Calculated properties

Within rev-vdW-DF2, AsCl3/Cu(111), clean surface (coverage 1.14 per nm², reacted: split into As (on Cu) and 3 × Cl (on Cu), 3 As-Cl bonds opened) (remark: the same calculation in r2SCAN+rVV10 missed its lab check; other products may be lower) is found to have an adsorption energy of the reacted state relative to the gas-phase molecule (negative if exothermic) of -3.49 eV.

polar orthorhombic (Pca21) ZrO2 (stress-free, single domain, axis 1 the long one and 3 along the polarization as counted from fluorite) was studied in r²SCAN+rVV10 (remark: not checked against measurements), where its piezoelectric constant e33 equals -1.66 C/m2, its piezoelectric constant e31 equals -1.67 C/m2, its piezoelectric constant e32 equals -1.91 C/m2, its piezoelectric constant e15 equals -0.26 C/m2 and its piezoelectric constant e24 equals 0.73 C/m2.

Within DD-PBE0, an interstitial N2 molecule in amorphous In-Ga-Zn oxide (In:Ga:Zn = 3:1:1) (Fermi level at the conduction band minimum, against N2 gas) (remark: a learned potential made the glass; not checked against measurements; without dispersion) is found to have a standard deviation of the formation energy across sites adjacent to voids in charge state 0 of 0.44 eV.

Within optB88-vdW//rev-vdW-DF2, the reaction Ta(CH3)3Cl* → Ta(CH3)3* + Cl* on Si-terminated TaSi2(10-12) (remark: the same calculation in rev-vdW-DF2 missed its lab check) is found to have an activation energy from the adsorbed reactant of 0.37 eV.

Within ωB97M-V//ωB97X-D3(BJ), the gas-phase dissociation AlH2(OSiMe3) → AlH2 + OSiMe3 (remark: not checked against measurements) is found to have a BDE(0 K) of 5.83 eV.

a supported Ru6 cluster on SiO2(101) in the α-cristobalite phase (NH2 density 4.9 nm⁻²) (best structure from the search, no reaction with the substrate) was studied in r²SCAN+rVV10 (remark: this method missed its lab check; may include a change of the surface itself; the surface is metastable, as it has a lower form), where its energy per atom relative to the bulk metal equals 2.92 eV, its binding energy per atom relative to free atoms (positive = bound) equals 3.75 eV and its dissociation energy into adsorbed 4-atom and 2-atom clusters equals 4.40 eV.

Within r²SCAN+rVV10, the reaction HfCl* + F* + SiCl4(g) → HfCl2* + SiFCl3(g) at a top Hf atom (originally bonded to already come out onto the surface, 6.3 Å from its site, and has 6 F) on fluorinated monoclinic HfO2(-111) surface at a F coverage of 18.3 nm⁻² (with surface reconstruction, 1.31 nm² surface cell) (remark: not checked against measurements; the surface has many rebuilt forms, and lower ones may exist; the surface is metastable, as it has a lower form) is found to have a ligand-uptake reaction energy of -0.30 eV.

Within r²SCAN on r²SCAN+rVV10 geometries, a C atom (in C2H5; bonded to 2 H and C, and to Si of the surface) of reacted AlEt3 (split into C4H10Al (on Ni) and C2H5 (on Si)) on bare NiSi(010), in the setting Pnma, whose b is the shortest axis (coverage 0.89 per nm²) (remark: the thin slab distorts; the surface is metastable, as it has a lower form; other products may be lower) is found to have a Bader atomic charge q(C) in the electronic ground state of -0.61 e, a QTAIM charge of C in the presence of the core hole, including the hole's charge of -1.37 e and a gain in QTAIM electron population of the adsorbate due to the core hole (exaggerates the charge transfer) of 0.48.

Within HSE06 + transition-state theory with a kT/h prefactor, a regular Zn-O bond near the interface of amorphous SiO2 on amorphous InGaZnO4 (model 2) (0.1 Å into the amorphous SiO2 from interface 1, total charge 0, reaction: Zn-O + HF → Zn-F + H-O) (remark: one path at one site in one model; an end point may not be fully relaxed; may include a change elsewhere in the stack; not checked against measurements) is found to have a log10 of the ZPE-corrected forward rate constant in s⁻¹ at 125 °C of 6.1, a log10 of the ZPE-corrected forward rate constant in s⁻¹ at 400 °C of 9.1, a log10 of the ZPE-corrected reverse rate constant in s⁻¹ at 125 °C of 0.8 and a log10 of the ZPE-corrected reverse rate constant in s⁻¹ at 400 °C of 6.0.

Within harmonic transition-state theory on optB88-vdW//rev-vdW-DF2, *AlI → *Al + *I on the mixed Al/Ni-terminated NiAl(110) surface (remark: the same calculation in rev-vdW-DF2 missed its lab check on barriers) is found to have a log10 kf(200 °C) in s⁻¹ of 5.4, a log10 kf(300 °C) in s⁻¹ of 6.6, a log10 kf(400 °C) in s⁻¹ of 7.5, a 300 °C reverse rate constant per site at unit coverages, log10(k/s⁻¹) of 11.2 and a log10 γ at 300 °C, γ = reaction probability per gas-surface collision of 0.0.

Within transition-state theory on HSE06-D3(BJ)//r²SCAN+rVV10 with a ωB97M-V cluster correction, the reaction SiH2Cl2(g) → SiH2Cl* + Cl* (dissociative adsorption; SiH2Cl goes to the Ge atom and Cl to the Si atom) at the two atoms of one dimer (bare Si and bare Ge) on otherwise H-covered Si0.5Ge0.5(001)-2×1, strained to the lattice of Si (−2.0%) (2.36 nm² cell) (remark: r2SCAN+rVV10 missed its lab check on barriers; a barrierless path may exist; one random arrangement of the alloy) is found to have a log₁₀ of the rate of crossing the barrier from the gas, per free site, in s⁻¹, at p = 1 Torr and T = 400 °C of 2.5, a log₁₀ of the rate of crossing the barrier from the gas, per free site, in s⁻¹, at p = 1 Torr and T = 600 °C of 2.3, a log₁₀ of the rate of crossing the barrier from the gas, per free site, in s⁻¹, at p = 1 Torr and T = 800 °C of 2.1, a log₁₀ of the rate of crossing the barrier from the gas, per free site, in s⁻¹, at p = 1 Torr and T = 1000 °C of 2.1, a log k (base 10, s⁻¹) referenced to the adsorbed state, T = 400 °C of 9.7 and a log k (base 10, s⁻¹) referenced to the adsorbed state, T = 600 °C of 10.2.

The (0001) intrinsic stacking fault with ...ABABCACA... stacking in hexagonal Zr (space group P63/mmc) was studied in r²SCAN (remark: not checked against measurements), where its fault energy per unit area equals 286 mJ/m² and its unrelaxed fault energy equals 287 mJ/m².

Within DD-PBE0 on HSE06 geometries, F on O's site in hexagonal La2O3 (space group P-3m1) (charge 0, spin 1/2, on the O site with 6 La at a mean 2.73 Å, about C3v symmetry, nucleus: O with 4 La at 2.33 to 2.46 Å, 2.46 Å from the atom with the most spin, mean of 3 alike) (remark: this charge is never the stable one; the defect's images may have set the spin's place) is found to have an a_iso(¹⁷O) of -2.29 MHz, an anisotropic part b of the ¹⁷O hyperfine interaction (A∥ = a_iso + 2b) of -3.57 MHz and a spin density integrated over the atom's Voronoi cell of 0.065 electrons.

layered hexagonal (held flat) AlN with Ga on 50% of the cation sites (stress-free, one quasi-random Al24Ga24N48 cell) was studied in LDA, where its a-axis lattice parameter equals 3.278 Å and its lattice parameter c equals 4.384 Å.

Within r²SCAN with semicore states, an O atom (bonded to 2 In and 1 Ga at 1.90 to 2.20 Å) in low-density amorphous InGaZnO4 (4.75 g/cm³) (sample 8, generated by quenching, no defect introduced) (remark: such values missed their lab check; a learned potential made the glass) is found to have a ¹⁷O quadrupole coupling constant (C_Q) of 5.26 MHz.

Within PBEsol, C substituting for Si at the coincidence interface of B20 CoSi(001) with Ti-terminated TiN(111) (one solute atom per 1.15 nm², matched at 6:15 surface cells, rotated by 0°, TiN strained by 1.5% and -2.4%) (remark: the same calculation in r2SCAN missed its lab check; an idealized interface, with no sites tried inside the TiN; the interface was relaxed in a higher electronic state; the conductor would break within itself first) is found to have a Rice-Wang ΔW_sep per solute, solute retained on the cleaved CoSi surface (< 0 embrittling) of 0.86 eV.

Within PBEsol on HSE06 geometries, an oxygen self-interstitial (O_i) in orthorhombic HfO2 (space group Pca21) (spin-1/2 center with charge -1 and roughly C1 symmetry) (remark: this charge is never the stable one; the electron may be partly the host's own) is found to have a total hafnium spin population of 0.01 electrons and a total oxygen spin population of 0.99 electrons.

Within LAK on r²SCAN geometries, an O atom (bonded to 2 In and 1 Zn; 3.13 Å from the defect) at an O vacancy (charge +2; the missing O was bonded to 3 In; nearest metals In at 2.1 Å, In at 2.3 Å, In at 2.5 Å, In at 2.9 Å and In at 3.4 Å) in amorphous multicomponent oxide with In, Ga and Zn cations in a mole ratio of 10:1:1 (remark: such values missed their lab check; a learned potential made the glass) is found to have a ¹⁷O quadrupole coupling constant (C_Q) of 5.20 MHz.

a C₃≡Si• defect near the nitrided SiO2/4H-SiC interface on the (0001) and (000-1) faces (0.7 Å into the 4H-SiC from interface 1, the Si face, (0001), of 4H-SiC against nitrided SiO2, total charge 0, reaction: Si• + H2O → Si-OH + H) was studied in HSE06 (remark: one path at one site in one model; the bonds that change differ from those named; not checked against measurements), where its IS energy referenced to the separated reactants, neutral dangling bond and gas-phase H2O equals -0.02 eV, its TS energy referenced to the separated reactants, neutral dangling bond and gas-phase H2O equals 0.97 eV and its final-state energy relative to the isolated neutral dangling bond and gas-phase H2O equals 0.14 eV.

Within r²SCAN, Zn at the Σ9 (221)[1-10] symmetric tilt grain boundary in bcc Mo (1.12 solute atoms per nm²) (remark: this method missed its lab check) is found to have a min. E_seg, E(most stable segregation site) − E(most stable site in bulk Mo) of -1.03 eV.

an extra Al atom in borosilicate glass with four B to 15 Si (charge +2, Fermi level at mid-gap, mean over cells' lowest sites) was studied in HSE06 on r²SCAN geometries (remark: not checked against measurements; the glass is a bond-switching model), where its incorporation energy relative to an isolated Al atom equals -0.58 eV.

one H2 molecule on free-standing monolayer h-BN with a single B vacancy (dissociated and chemisorbed) was studied in r²SCAN+rVV10 (remark: one such state, which may not be the lowest), where its out-of-plane distance of the mass center from the middle plane of the sheet equals 0.00 Å, its lateral COM distance from the defect centre equals 0.29 Å, its Bader charge of the molecule's atoms together equals 0.93 e, its min. r(H_mol···N_sheet) equals 1.01 Å, its H-H distance between the molecule's formerly bonded atoms equals 1.832 Å and its largest atomic shift in the 2D host lattice equals 0.27 Å.

the gas-phase reaction Zr(OiPr)4 + HF → ZrF(OiPr)3 + iPrOH was studied in transition-state theory on r²SCAN-D4//PBE0-D3(BJ) (remark: not checked against measurements; the saddle lies below the separated products; the reactants first form a complex; the barrier from the reactants' complex may be much higher), where its log10 of the pseudo-first-order rate coefficient (s⁻¹) at 300 °C under 100 Pa of the co-reactant equals 6.4 and its log10 of the pseudo-first-order rate coefficient (s⁻¹) at 400 °C under 100 Pa of the co-reactant equals 5.7.

the gas-phase reaction SiMe3(NEtMe) → SiMe3(NHMe) + C2H4 was studied in transition-state theory on ωB97M-V//PBE0-D3(BJ) (remark: not checked against measurements), where its base-10 logarithm of the high-pressure limiting rate constant (in s⁻¹) at 200 °C equals -17.4, its base-10 logarithm of the high-pressure limiting rate constant (in s⁻¹) at 300 °C equals -12.0 and its base-10 logarithm of the high-pressure limiting rate constant (in s⁻¹) at 400 °C equals -8.3.

the gas-phase dissociative electron attachment e⁻ + TeHCl → TeCl + H⁻ was studied in ωB97M-V//ωB97X-D3(BJ) (remark: not checked against measurements), where its thermochemical threshold Eth(0 K) equals 1.78 eV.

Within r²SCAN+rVV10, AlCl3 adsorbed on fluorinated anatase TiO2(001), with 4.7 terminal F per nm² (intact molecule, surface coverage 0.78 nm^-2) (remark: not checked against measurements; the real surface's reconstruction is left out; counts from the monomer, though the vapour can be largely dimers) is found to have an E_slab+ads − E_slab − E_ads,free of -1.97 eV.

the adsorbed Au atom on suspended monolayer SnSe with the puckered, black-phosphorus-like structure was studied in rev-vdW-DF2 (remark: such values missed their lab check), where its E(-1/+1) - E_VBM equals 0.52 eV, its E_CBM - E(-1/+1) equals 0.49 eV and its ε(+1/-1) − E_vac equals -4.01 eV.

Within r²SCAN, polar orthorhombic (Pca21) ZrO2 with Y on 6.25% of the cation sites and F on 3.12% of the anion sites (stress-free, one quasi-random Zr30Y2O62F2 cell) (remark: not checked against measurements) is found to have a bulk modulus (Voigt–Reuss–Hill average) of 200 GPa and a G_VRH of 102 GPa.

Within r²SCAN, a Zn atom (bonded to 4 O at 1.95 to 2.00 Å) in amorphous In-Zn-O with In:Zn = 1:1 (sample 3, generated by quenching, no defect introduced) (remark: such values missed their lab check; a learned potential made the glass) is found to have a ⁶⁷Zn quadrupolar coupling constant C_Q of 9.8 MHz and an asymmetry parameter of the nuclear quadrupole interaction of 0.46.

individual Pt atom on a free-standing 1H-TaS2 monolayer in which O occupies one S site of the upper S plane (at the saddle point for penetration through the sheet) was studied in rev-vdW-DF2, where its distortion energy of the sheet equals 4.60 eV.

Within CCSD(T)//ωB97X-D3(BJ), the gas-phase dissociative electron attachment e⁻ + NHiPr → (CH3)2CNH + H⁻ (parent molecule: isopropylaminyl radical) (remark: not checked against measurements) is found to have a thermochemical threshold Eth(0 K) of 0.24 eV.

Within PBEsol ΔSCF on HSE06 geometries, a Ga atom (bonded to 3 N at 1.86 to 1.87 Å; 2.4 Å from the defect's centre; 1.7 Å into the GaN from the interface at the N face (000-1) of GaN) at an N vacancy (charge +3; 0.9 Å into the GaN from the interface at the N face (000-1) of GaN) in a stack of coherently strained Al0.25Ga0.75N on GaN(0001) (remark: atoms' shifts narrowly missed their lab check; one small model of the interface; the alloy is an ordered stand-in; a final state kept from drawing electrons into an empty level) is found to have a ΔEB(Ga 2p) relative to the same atom in the defect-free system of 1.68 eV, an initial-state part of the defect-induced Ga 2p BE shift (same atom, with vs. without the defect) of 1.87 eV and a screening part of the defect-induced Ga 2p core-level shift (same atom, with vs. without the defect) of -0.19 eV.